Calculated properties

Compound & Symmetry & Case & Theory & Remark & Result \\
\hline
HI on Ru(0001) bearing a (2×2) quarter layer of O at hcp sites & - & intact molecule, surface coverage 0.99 nm^-2 & r2SCAN+rVV10 & at best metastable, as a reacted form is lower in r2SCAN+rVV10 & deformation energy of the surface 0.03 eV; adsorbate contribution to the deformation energy 0.01 eV; interaction term of the adsorption energy, with adsorbate and surface in their deformed geometries -1.08 eV; nonlocal correlation contribution to the adsorption energy (dispersion) -0.32 eV; ΔE$_{ZPE}$ on adsorption 0.04 eV; highest adsorbate harmonic frequency 2110 cm⁻¹ \\
vacant O site with 2 N occupying 2 adjacent O sites, near the amorphous Al$_{2}$O$_{3}$/amorphous InGaZn$_{4}$O$_{7}$ interface & - & 0.1 Å into the a-Al$_{2}$O$_{3}$ from interface 1 & hybrid DFT (HSE06) & one site in one model; the defect moves or rebonds away from this site & net spin polarization N↑ − N↓ in charge state +3 1 Bohr magnetons; largest atomic Hirshfeld spin population, on N, charge state +3 0.52 Bohr magnetons \\
polar orthorhombic (Pca21) HfO2 with Si on 6.25% of the cation sites & - & (111) film at -2% biaxial strain, one quasi-random Hf30Si2O64 cell, uniform polarization reversal through the tetragonal structure & DFT (r2SCAN) & not checked against measurements; the tetragonal structure is distorted & transition-state energy for polarization switching, relative to the initial polar state 9.4 meV per formula unit; reaction energy of polarization switching, E$_{final}$ − E$_{initial}$, without dopant rearrangement 0.3 meV per formula unit; spontaneous polarization P$_{s}$ (half the switched charge along c) 38.3 μC cm⁻² \\
amorphous In-Ga-Zn oxide (In:Ga:Zn = 1:3:6) & - & O atom (bonded to 2 In and 2 Zn; 2.84 Å from the defect) at interstitial H (charge -1; as H on metal; nearest metals Zn at 1.7 Å, Zn at 1.7 Å, Zn at 2.9 Å, Ga at 3.0 Å and Zn at 3.3 Å) & LAK on r2SCAN geometries & such values missed their lab check; a learned potential made the glass; usually not the lowest form at this charge; includes a lasting rearrangement of the glass & NQCC C_Q for ¹⁷O 2.33 MHz \\
the reaction cyclo[C(CH2CH3)(Si)CHCHCHCH]* → (EtCp)* + Si* on Ni/Si-terminated NiSi(111) & - & - & rev-vdW-DF2 & - & d$_{TS}$(C-Si), breaking bond 2.33 Å; ν$_{imag}$ of the transition state (magnitude, slab frozen) 177 cm⁻¹; net QTAIM charge on the adsorbate in the transition state -0.45 e; zero-point energy contribution to the forward activation barrier -0.04 eV \\
3-layer stack of BN in Ab Bc Ca stacking & - & notation starts at the bottom, capitals mark anions, subject to a perpendicular field D/ε0, positive when directed upward, structure kept fixed, step is the potential change from the lower vacuum to the upper, net of the bare applied-field drop & DFT (LDA) & not checked against measurements & potential jump in a 2 V/nm applied perpendicular field 1548.8 mV \\
wurtzite AlN doped with 8.33% La on the cation sites & - & (0001) film, biaxial strain ε = -3%, one quasi-random cation arrangement in an Al$_{44}$La$_{4}$N$_{48}$ cell & DFT (PBEsol) & the same calculation in r2SCAN+rVV10 missed its lab check & electromechanical coupling factor kt² 3.0 % \\
gas-phase reaction Y(NEtMe)3 + H2O → Y(NEtMe)2(OH) + HNEtMe & - & - & CCSD(T)//ωB97M-V & not checked against measurements; the saddle lies below the separated products; the reactants first form a complex; the barrier from the reactants' complex may be much higher & one-step barrier height in enthalpy at 298 K with respect to the free reactants -89.8 kJ mol⁻¹ \\
gas-phase dissociative ionization e⁻ + CoCp(NH3) → Co(NH3) + Cp⁺ + 2 e⁻ & - & - & B2GP-PLYP-D3(BJ)//ωB97X-D3(BJ) & not checked against measurements; a ground state's spin is unsure & 0 K thermochemical limit for the reaction 12.14 eV \\
HfCp2Cl2 adsorbed on bare θ-TaN(0001), ending in Ta & - & intact molecule, surface coverage 1.12 nm^-2 & rev-vdW-DF2 & the same calculation in r2SCAN+rVV10 missed its lab check; partly dissociated, with a bond stretched by over 18%; the surface is metastable, as it has a lower form; at best metastable, as a reacted form is lower in r2SCAN+rVV10 & E$_{ads}$ (negative for stable adsorption) -2.75 eV \\
a free-standing (110) film of 6 cation layers cut from tetragonal (P42/nmc) Hf0.5Zr0.5O2 & - & indexed on a 3.6 × 3.6 × 5.2 Å cell, Hf and Zr in alternate planes, in-plane lattice relaxed, with areas as cut, bare & r2SCAN+rVV10 & not checked against measurements & average bond length in cation layer 1 from the surface (averaged over both surfaces) 2.064 Å; average bond length in cation layer 2 from the surface (averaged over both surfaces) 2.141 Å; average bond length in cation layer 3 from the surface (averaged over both surfaces) 2.152 Å \\
TS of the protolysis AlH(CH$_{3}$)$_{2}$(g) + CH$_{3}$OH(g) → AlH(CH$_{3}$O)(CH$_{3}$)(g) + CH$_{4}$(g) & - & on the singlet surface & ωB97X-D3(BJ) & - & unsigned imaginary frequency ν$_{i}$ 1278 cm⁻¹; d(Al–H) of the additional bond between the reactants 1.80 Å; Mayer bond order (MBO) of the additional Al–H bond linking the reactants 0.14; net charge of the first reactant fragment from Hirshfeld population analysis -0.02 e \\
Ni(tmeda)Cl2 adsorbed on Si-terminated NiSi2(111) & - & tmeda: tetramethylethylenediamine & rev-vdW-DF2 & some starts fell apart, so it may be short-lived & shortest adsorbate-to-substrate Cl–Si bond distance 2.29 Å; r$_{max}$(Ni–N), adsorbate-internal bonds 2.06 Å; r$_{max}$(C–N), adsorbate-internal bonds 1.49 Å; length of the C–C bond in the adsorbed state 1.51 Å; r$_{max}$(Ni–Cl), adsorbate-internal bonds 2.30 Å \\
V_O near the a-Al$_{2}$O$_{3}$/a-In$_{3}$GaZn$_{2}$O$_{8}$ interface & - & 1.3 Å into the amorphous In3GaZn2O8 from interface 1, total charge +1, reaction: H in the O vacancy → the vacancy + H on a nearby anion & HISS & one path at one site in one model; not checked against measurements & ΔE‡ (forward) 1.58 eV; reverse activation energy 1.10 eV; reaction energy 0.49 eV \\
silicon–carbon bond scission by the OH⁻ ion in water for SiC or SiCO modeled as the cluster SiF$_{3}$-CH(SiH$_{3}$)$_{2}$ & - & 3 extra explicit H2O, [etchant] = 1 M, associative pathway & ωB97M-V/C-PCM//B3LYP-D4 & this method missed its lab check & largest free energy barrier at 25 °C measured from the reactants or any preceding minimum 119.4 kJ mol⁻¹; log10 of the reaction rate per bond in 1/s from the Eyring equation at 25 °C with 1 M etchant -8.1 \\
monoclinic ZnGaInO$_{4}$ & P2/m & defect pair of a Mg atom occupying a Zn lattice site and an Al atom occupying a Zn lattice site (Mg$_{Zn}$–Al$_{Zn}$), Ga and Zn ordered in rows, charge +1, atom: Al with 5 O at 1.79 to 2.23 Å, part of the defect & r2SCAN ΔSCF & such values missed their lab check, which had only other elements & Al 2p binding energy minus that of aluminum substituting for gallium in charge state 0 0.58 eV; Al 2p initial-state CLS vs. Al_Ga (q = 0) 0.54 eV; final-state relaxation contribution to the Al 2p BE shift (reference: Al on the Ga sublattice at charge 0) 0.04 eV \\
C-type Y$_{2}$O$_{3}$ & - & As interstitial defect (As$_{i}$), in the most stable geometry along its diffusion pathway & DFT (r2SCAN) & a rival form or path lies close; not checked against measurements & min eig(P$_{ij}$), elastic dipole tensor, q = -1, E$_{F}$ − E$_{VBM}$ = 0 (positive for expansion) 19.8 eV; intermediate principal value of the force dipole tensor (elastic dipole, positive for dilation of the crystal) in the -1 charge state, E$_{F}$ at the valence band top 21.9 eV; maximum principal elastic dipole, charge -1, E$_{F}$ − E$_{VBM}$ = 0 (positive for expansion) 29.3 eV \\
tetragonal Ni$_{2}$B & I4/mcm & - & RPBE + Boltzmann transport & the same calculation in r2SCAN missed its lab check & electron-phonon resistivity at 673 K along [100] 28.1 micro-ohm cm; electron-phonon resistivity at 673 K along [001] 18.7 micro-ohm cm; ρ$_{ph}$,avg at 673 K (average over directions) 24.1 micro-ohm cm \\
restructured clean m-HfO$_{2}$(001) after substituting 2 Cl for each of 0.9 O atoms per nm² & - & periodic surface cell, 1.05 nm² in area & r2SCAN+rVV10 & - & broken backbonds per supercell 0.0 \\
dissociation of adsorbed BN into adsorbed B and N on Al/Ir-terminated IrAl(110) & - & - & optB88-vdW//rev-vdW-DF2 & the same calculation in rev-vdW-DF2 missed its lab check & barrier height from the adsorbed reactant to the transition state 1.66 eV \\
single Al adatom on the Mo(110) surface & - & - & r2SCAN+rVV10 & this method missed its lab check on metal adatoms & adsorption energy referenced to the isolated gas-phase atom (negative if bound) -4.215 eV \\
fcc-Cu(111)/bcc-Mo(110) (7 ML)/fcc-Cu(111) junction & - & stack listed bottom to top, 10:8:10 surface unit cells, maximum strain 1.1%, twist between close-packed rows of successive crystals 6° then 6°, leads aligned & DFT (r2SCAN) & this method missed its lab check; an idealized interface & adhesion energy of the Mo/upper Cu interface 3.59 J/m^2 \\
HCHO_ad → HCO_ad + H_ad on TiSi$_{2}$(021) (C49 phase, Si termination, axes b > c > a) & - & - & harmonic transition-state theory on rev-vdW-DF2 & this method missed its lab check on barriers & log10(k$_{rev}$/s⁻¹) at 300 °C, per site at unit coverages 7.0; log10 of the fraction of gas-phase collisions with the surface that lead to reaction at 300 °C 0.0 \\
reaction C2H4* → 2 CH2* on Al-terminated γ-TiAl(110) & - & - & harmonic transition-state theory on optB88-vdW//rev-vdW-DF2 & the same calculation in rev-vdW-DF2 missed its lab check on barriers & log10 of the rate constant of the forward reaction in s⁻¹ at 200 °C 4.2; log10 of the rate constant of the forward reaction in s⁻¹ at 300 °C 5.8; log10 of the rate constant of the forward reaction in s⁻¹ at 400 °C 6.9; log10(k$_{rev}$/s⁻¹) at 300 °C, per site at unit coverages -4.7; log10 of the fraction of gas-phase collisions with the surface that lead to reaction at 300 °C -9.2 \\